{"compound": "Si2C", "space_group": "Cm", "system": "N_C (site 1 of 4), 1 out of 12", "method": "HISS", "density of states within about 0.4 eV of the Fermi energy [states/eV per atom]": 0.107}
{"compound": "(11-20) SnPbMgS3 surface", "space_group": "P3m1", "system": "t_film = 9.9 Å", "method": "DFT-PBEsol", "ionization potential [eV]": 4.35}
{"compound": "Sn3Nb10Ta2As", "space_group": "Pmmm", "system": "Pb_Sn (next to 10 Nb and 2 Ta), 1 out of 6", "method": "r2SCAN+SOC", "substitutional energy [eV]": 1.05}
{"compound": "V4Ru4Ni5", "space_group": "I4/m", "method": "PET-OMat-S (machine-learned potential)", "lowest zone-center optical phonon frequency (negative if imaginary) [cm⁻¹]": 81.63}
{"compound": "HfIrSn", "space_group": "F-43m", "method": "vdW-DF-cx", "density of states within about 0.2 eV of the Fermi energy [states/eV per atom]": 1.331, "Fermi-surface average of v_F [10⁵ m/s]": 2.586}
{"compound": "(010) Al3B2P4As surface", "space_group": "Cm", "system": "t_film = 7.1 Å", "method": "PBEsol+D3(BJ)", "electron affinity χ [eV]": 4.52}
{"compound": "TiSc4As5", "system": "(100) slab, ~8 Å thick ({310} of the parent cubic lattice), outermost Sc replaced by Hf", "method": "DFT-PBEsol", "density of states within about 0.2 eV of the Fermi energy [states/eV per atom]": 0.519}
{"compound": "MgC2", "space_group": "P42/mnm", "system": "Au_Mg, Au doping level: 6.25%", "method": "RS-DDH", "calculated energy of the lowest unoccupied state relative to the highest occupied state [eV]": 2.241, "total magnetic moment per cell [Bohr magnetons]": 1, "largest single-site spin moment (m_max) [Bohr magnetons]": 0.466}
{"compound": "CoRu5", "space_group": "R32", "system": "neutral V_Ru (next to 2 Co and 10 Ru), 24-atom supercell", "method": "DFT-r2SCAN", "density of states within about 0.4 eV of the Fermi energy [states/eV per atom]": 0.957, "spin polarization near E_F [%]": -2.42, "largest single-site spin moment (m_max) [Bohr magnetons]": 1.623}
{"compound": "Ni2ScAsO6", "space_group": "R3", "method": "GAM", "largest single-site spin moment (m_max) [Bohr magnetons]": 1.413}
{"compound": "LiC2O2", "space_group": "C2/m", "system": "Si_C (site 2 of 2), 1 out of 20", "method": "PBE0", "calculated max. energy gap near E_F [eV]": 3.775, "calculated energy of the lowest unoccupied state relative to the highest occupied state [eV]": 3.775}
{"compound": "Co8Mo", "space_group": "I4/mmm", "method": "PET-OMat-S (machine-learned potential)", "bulk modulus [GPa]": 177}
{"compound": "YAuO", "space_group": "P4/nmm", "system": "Zr substituting for Y, 1 in 8", "method": "WC", "calculated energy of the lowest unoccupied state relative to the highest occupied state [eV]": 0.000}
{"compound": "PtGe2", "space_group": "Pnnm", "system": "Zn_Pt, 1 out of 8", "method": "DFT-r2SCAN", "density of states within about 0.4 eV of the Fermi energy [states/eV per atom]": 0.294}
{"compound": "CoIr3Ru", "system": "(001) slab, around 10 Å in thickness, indices relative to the ordered structure's axes, outermost Ir exchanged for Rh", "method": "DFT (LDA)", "WF [eV]": 5.17}
{"compound": "AlHg2KS4", "space_group": "I222", "method": "r2SCAN+D3(BJ)-ATM", "ΔH_f [eV/atom]": -0.92}